According to r2SCAN+rVV10, a Zn atom (bonded to 2 C, and to O of the surface) of intact adsorbed ZnEt2 on OH-terminated amorphous InGaZnO$_{4}$ (6.9 OH nm⁻²) (areal coverage of 0.43 per square nanometer) (remark: one small patch, and a learned potential made the glass; the surface is metastable, as it has a lower form) has a minimum bond distance r$_{min}$(Zn–C) of 1.96 Å, a max. Zn-C bond distance of 1.97 Å, a d(Zn–O_surf) of 2.13 Å and a z coordinate relative to the highest non-hydrogen atom of the slab without adsorbate of 0.6 Å.